{"formula": "adsorbate-free Cu(100) surface", "case": "ordered monolayer of the sulfonic acid C12H26O3S (R-SO3H → RSO3* + ½ H2, R = dodecyl), molecules packed at 5.26 per nm², 2 to a cell", "xc": "BEEF-vdW on rev-vdW-DF2 geometries", "remark": "not checked against measurements", "reaction energy per molecule (from the uncoated surface and the gas, negative if favourable) [eV]": -1.29, "work function of the uncoated surface [eV]": 4.73}
{"formula": "clean (-111) surface of monoclinic HfO2", "case": "ordered monolayer of the thiol C6H6S (R-SH → RS* + H*, R = phenyl, H* on a surface anion), molecules packed at 2.29 per nm², 1 to a cell", "xc": "optB88-vdW on rev-vdW-DF2 geometries", "remark": "not checked against measurements", "reaction energy per molecule (from the uncoated surface and the gas, negative if favourable) [eV]": -2.15}